Calculated properties

formula; symmetry; case; method; remark; result
a-InGaO (In:Ga = 1:2); -; hydroxyl's O at interstitial H (charge +1); HSE06 ΔSCF on r²SCAN geometries; "a learned potential made the glass; without the cell's charged background, about 0.2 eV higher per unit of positive charge; some sites aren't minima in HSE06; some sites include a lasting rearrangement of the glass"; ΔBE(O 1s) vs. the defect-free film's O mean, avg. of the 4 sites bonded to 1 In + 2 Ga 1.37 eV
a-InGaZnO4 terminated by OH at an areal density of 6.9 nm⁻²; -; band of the O-H stretch of OH bonded to Ga (one mode per cell) at the reacting site before the step O-GaMe2* + H2O → O-GaMe(OH)* + CH4 (earlier: GaMe3 binds at O-H and loses Me as CH4), lateral cell size 1.2 nm²; rev-vdW-DF2; "not checked against measurements; one small patch, and a learned potential made the glass"; IR band intensity per simulation cell (electric field along the surface normal) 3.9 km/mol
the gas-phase oxidative addition IrH(CO)3 + CH4 → IrH2(CH3)(CO)3; -; -; PW6B95-D3(BJ)//ωB97X-D3(BJ); the same calculation in ωB97M-V missed its lab check on transition metals' reaction enthalpies; reaction enthalpy ΔH_r (298 K) 21.1 kJ/mol
alpha-Al2O3; R-3c; Ga on Al's site next to Mg on Al's site, charge +1, spin 1, about C1 symmetry, nucleus: Mg with 6 O at 1.94 to 2.34 Å, part of the defect, 2.34 Å from the atom with the most spin; DD-PBE0 on HSE06 geometries; -; "e²qQ/h for ²⁵Mg 11.6 MHz; integrated spin magnetization in the atom's Voronoi volume 0.005 electrons"
hydroxylated bixbyite In2O3(111) substrate with 3.4 × 10¹⁴ bridging OH groups/cm²; -; "surface O atom (bonded to H and In, and to Ga of the adsorbate; 0.7 Å above the adsorbate-free surface's top heavy atom) beside the adsorbed product of the step O-H* + GaMe3 → O-GaMe2* + CH4, adsorption density 0.56 nm⁻²"; r²SCAN on r²SCAN+rVV10 geometries; the product may have lower forms; "ground-state partial charge on O from Bader analysis -1.27 e; Bader charge of O with the core hole (hole charge included) -0.79 e"
amorphous In-Ga-Zn oxide (In:Ga:Zn = 2:1:3); -; "Zn atom (bonded to 5 O; 2.61 Å from the defect) at an O vacancy holding two H (charge +2; as one H on metal and a hydroxyl; the missing O was bonded to 3 In and 1 Zn; nearest metals In at 2.0 Å, Zn at 2.3 Å, In at 2.4 Å, In at 2.8 Å and Zn at 2.8 Å)"; r²SCAN; "not checked against measurements; a learned potential made the glass; without the cell's charged background, about 0.2 eV higher per unit of positive charge; with the core hole its sign may differ"; "Zn 1s BE shift (initial state only) vs. mean Zn BE of the defect-free film -0.34 eV; initial-state chemical shift of the Zn 1s XPS binding energy from the same atom's defect-free value 0.23 eV"
the reaction CHCHCCHCHCHO* → CHCHCCHCHCO* + H* on Rh(100); -; -; harmonic transition-state theory on RPBE//rev-vdW-DF2; -; "log10 of the forward rate constant in s⁻¹ at 200 °C 12.2; log10 of the forward rate constant in s⁻¹ at 300 °C 12.3; log10 of the forward rate constant in s⁻¹ at 400 °C 12.5; base-10 logarithm of the per-site reverse rate constant in s⁻¹ at 300 °C and unit coverages 7.1"
adsorbed niobium cluster of 4 atoms on graphene; -; putative global minimum, unreacted with the surface; rev-vdW-DF2; "the same calculation in r2SCAN+rVV10 missed its lab check; the program warned about an electronic state"; average energy per atom needed to remove all atoms of the cluster from the surface to vacuum as free atoms 4.45 eV
cluster of 6 antimony atoms on a silanized, (101)-oriented α-cristobalite SiO2 substrate with 2.4 trimethylsilyloxy and 2.4 OH groups per square nanometre; -; unreacted adsorbed state; rev-vdW-DF2; "the same calculation in r2SCAN+rVV10 missed its lab check; may include a change of the surface itself; the flat form isn't level"; E(heaped or upright) − E(flat-lying) -1.92 eV
Mg3CdTe4; P-43m, #215; Ta_i defect, ordered phase of the alloy, optimal growth conditions for incorporation, Ta chemical potential 0 eV relative to its elemental reference; r²SCAN+rVV10 with HSE06 band edges; "a lower state may be missing; an unsure finite-size correction; not checked against measurements"; "formation energy in the +5 charge state with the Fermi level at the valence band maximum 1.38 eV; formation energy in the +3 charge state with the Fermi level at the valence band maximum 0.76 eV"
the reaction 1/2 [ScI3]2(g) + 7/2 Si2Cl6(g) → ScSi(s) + 3 SiCl4(g) + 3 SiCl3I(g); -; -; ωB97M(2) with measured sublimation enthalpies and rev-vdW-DF2's formation energy of the solid; the same calculation in ωB97M-V missed its lab check; 298 K reaction enthalpy 0.73 eV
MoO2I2(ads) → MoOI2(ads) + O(ads) on Mo(321) at an I precoverage of 5.4 nm⁻²; -; simulation cell of 1.11 nm² in the surface plane; harmonic transition-state theory on optB88-vdW//rev-vdW-DF2; "the same calculation in rev-vdW-DF2 missed its lab check on clean surfaces' barriers; the layer rearranges into a higher form than its reference, and a lower one may exist; the barrier may be far too high, as the path may not begin at the reactant's lowest pose; may be too fast, as any rise to the separated fragments isn't counted"; "log10 of the forward rate constant in s⁻¹ at 200 °C 5.5; log10 of the forward rate constant in s⁻¹ at 300 °C 6.8; log10 of the forward rate constant in s⁻¹ at 400 °C 7.7"